In5Ga3Se7S (space group P3m1), at 1 GPa; HSE06+D3; change in volume: -3.928 %
In5GaSb6 (space group P3m1), at 4 GPa; DFT (r2SCAN); change in volume: -7.295 %
Sc3In3SnSe8 (space group R-3m), at 1 GPa; DFT (r2SCAN); change in volume: -3.060 %
trigonal Ga₂B₂N₃As (space group P3m1, No. 156), external pressure of 6 GPa; r²SCAN+rVV10; change in volume: -11.35 %
WC-type RuB, external pressure of 3 GPa; DFT (r2SCAN); change in volume: -0.908 %
trigonal Sn₂PbSr₃O₉ (space group P3̄m1, No. 164), external pressure of 16 GPa; hybrid DFT (HSE06); change in volume: -8.114 %
Pt3Ni4Cu (space group I4/mmm), at 15 GPa; DFT (PBEsol); change in volume: -5.616 %
tetragonal Al₈Rh₂Eu₂SiGe₃ (space group I4mm, No. 107), external pressure of 4 GPa; DFT (PBEsol); change in volume: -3.798 %